{"formula": "GeSb2STe3", "sg": "R3m", "case": "isolated sheet, 1-layer slab", "xc": "r2SCAN+rVV10", "remark": "doubtful", "ionization energy [eV]": 4.45}
{"formula": "BaCaNb2O6", "sg": "Amm2", "case": "neutral point defect O_i, 30 atoms per supercell, pure elements as reference", "xc": "DFT-PBE", "ΔEf [eV]": -1.95}
{"formula": "HfWO5", "sg": "Pm", "xc": "DFT-PBEsol", "a [Å]": 3.879, "unit-cell edge length b [Å]": 3.792, "lattice parameter c [Å]": 6.544}
{"formula": "TaNbP2", "sg": "Imm2", "case": "neutral point defect V_Ta, 36 atoms per supercell, pure elements as reference", "xc": "DFT-PBEsol", "remark": "doubtful: it includes the strain energy of another functional's geometry", "ΔEf [eV]": 4.67}
{"formula": "PbSi2GeSn2", "sg": "P3m1", "xc": "r2SCAN+D3(BJ)", "electronic DOS in a window of about ±0.4 eV centered on the Fermi energy [states/eV per atom]": 0.047}
{"formula": "AgGaO2", "sg": "P3m1", "case": "(11-20) surface, 7.7 Å film", "xc": "DFT-PBE", "electron affinity (EA) [eV]": 4.98}
{"formula": "SrCaPb2Ti4O12", "sg": "I4/mmm", "xc": "PBEsol+U", "remark": "doubtful: it includes the strain energy of another functional's geometry", "SrPbTi2O6–CaPbTi2O6 mixing energy (P4/mmm endmembers as reference) [meV/atom]": 0.791}
{"formula": "Mn5Si3-type Nb5Si3", "case": "neutral point defect V_Nb (15-fold site), simulation box of 32 atoms", "xc": "DFT-PBE", "largest atomic shift in the host crystal [Å]": 0.177}
{"formula": "CaMg2Sb2", "sg": "P-3m1", "case": "(10-11) surface, 7.1 Å film", "xc": "PBE+D3", "ionization energy [eV]": 4.87}
{"formula": "NbWS3Se", "case": "isolated sheet", "xc": "DFT (LDA)", "remark": "doubtful", "electronic DOS in a window of about ±0.4 eV centered on the Fermi energy [states/eV per atom]": 0.486}
{"formula": "InAl2", "sg": "P-3m1", "case": "(10-10) surface, 13.3 Å film", "xc": "DFT-PBE", "work function Φ [eV]": 3.96}
{"formula": "Mn2P2As3Cl3", "sg": "P31m", "xc": "vdW-DF-cx", "magnetic moment [μB/atom]": 0.87}